gas-phase reaction B(NH2)3 → B(NH2)2 + NH2 | PBE0-D3(BJ) | B-N distance to the leaving ligand in the reactant: 1.426 Å | total Wiberg-Mayer bond order to the leaving ligand: 1.15 | relaxed force constant of the bond that breaks: 520 N/m | Bader charge on the leaving ligand in the reactant: -0.76 e | electronic dissociation energy to unrelaxed fragments: 537 kJ/mol
gas-phase reaction BBr3(NCMe) → BBr3 + MeCN, NCMe: acetonitrile | PBE0-D3(BJ) | B-N distance to the leaving ligand in the reactant: 1.543 Å | total Wiberg-Mayer bond order to the leaving ligand: 0.78 | relaxed force constant of the bond that breaks: 232 N/m | Bader charge on the leaving ligand in the reactant: -0.02 e | electronic dissociation energy to unrelaxed fragments: 152 kJ/mol
gas-phase reaction BH2(NHMe) → BH2 + NHMe | PBE0-D3(BJ) | B-N distance to the leaving ligand in the reactant: 1.383 Å | total Wiberg-Mayer bond order to the leaving ligand: 1.48 | relaxed force constant of the bond that breaks: 697 N/m | Bader charge on the leaving ligand in the reactant: -0.70 e | electronic dissociation energy to unrelaxed fragments: 596 kJ/mol
the gas-phase reaction BF3(NMe3) → BF3 + NMe3 | PBE0-D3(BJ) | B-N distance to the leaving ligand in the reactant: 1.667 Å | total Wiberg-Mayer bond order to the leaving ligand: 0.60 | relaxed force constant of the bond that breaks: 165 N/m | Bader charge on the leaving ligand in the reactant: 0.12 e | electronic dissociation energy to unrelaxed fragments: 249 kJ/mol
gas-phase reaction BCl2(NHiPr) → BCl2 + NHiPr | PBE0-D3(BJ) | B-N distance to the leaving ligand in the reactant: 1.382 Å | total Wiberg-Mayer bond order to the leaving ligand: 1.34 | relaxed force constant of the bond that breaks: 689 N/m | Bader charge on the leaving ligand in the reactant: -0.68 e | electronic dissociation energy to unrelaxed fragments: 567 kJ/mol